First-principles data

compound; space group; theory; result
orthorhombic Pd2Se3; #63; r²SCAN+rVV10; "Pd a-axis RMS displacement at 298 K 0.106 Å; √⟨u_b²⟩ of Pd at 298 K 0.132 Å; u_rms of Pd along c at 298 K 0.101 Å; Se a-axis RMS displacement at 298 K 0.112 Å; √⟨u_b²⟩ of Se at 298 K 0.125 Å; u_rms of Se along c at 298 K 0.119 Å"
Cs2GaSb2; Pnma; r²SCAN+rVV10; "Sb a-axis RMS displacement at 298 K 0.134 Å; √⟨u_b²⟩ of Sb at 298 K 0.177 Å; u_rms of Sb along c at 298 K 0.127 Å"
KCu(CO3)F; Pmc21; r²SCAN; "K a-axis RMS displacement at 298 K 0.109 Å; √⟨u_b²⟩ of K at 298 K 0.126 Å; u_rms of K along c at 298 K 0.143 Å; Cu a-axis RMS displacement at 298 K 0.089 Å; √⟨u_b²⟩ of Cu at 298 K 0.105 Å; u_rms of Cu along c at 298 K 0.092 Å"
LiCaCrF6; P-31c; r²SCAN+U; "u_rms of F along c at 298 K 0.117 Å; F RMS displacement ⊥ c at 298 K 0.109 Å"
hexagonal AgCaP; #189; r²SCAN; "u_rms of Ca along c at 298 K 0.089 Å; Ca RMS displacement ⊥ c at 298 K 0.088 Å; u_rms of Ag along c at 298 K 0.121 Å; Ag RMS displacement ⊥ c at 298 K 0.105 Å; u_rms of P along c at 298 K 0.084 Å; P RMS displacement ⊥ c at 298 K 0.084 Å"
weberite-type CrNiAg2F7; -; r²SCAN+U; "Ag a-axis RMS displacement at 298 K 0.122 Å; √⟨u_b²⟩ of Ag at 298 K 0.140 Å; u_rms of Ag along c at 298 K 0.156 Å; Ni a-axis RMS displacement at 298 K 0.083 Å; √⟨u_b²⟩ of Ni at 298 K 0.089 Å; u_rms of Ni along c at 298 K 0.095 Å"
tetragonal SnHg2SiP4; #82; r²SCAN; "u_rms of Hg along c at 298 K 0.137 Å; Hg RMS displacement ⊥ c at 298 K 0.133 Å; u_rms of Sn along c at 298 K 0.091 Å; Sn RMS displacement ⊥ c at 298 K 0.093 Å; u_rms of Si along c at 298 K 0.086 Å; Si RMS displacement ⊥ c at 298 K 0.087 Å"
orthorhombic MoIn2Ba3O9; #71; r²SCAN; "Mo a-axis RMS displacement at 298 K 0.056 Å; √⟨u_b²⟩ of Mo at 298 K 0.056 Å; u_rms of Mo along c at 298 K 0.056 Å; O a-axis RMS displacement at 298 K 0.107 Å; √⟨u_b²⟩ of O at 298 K 0.105 Å; u_rms of O along c at 298 K 0.105 Å"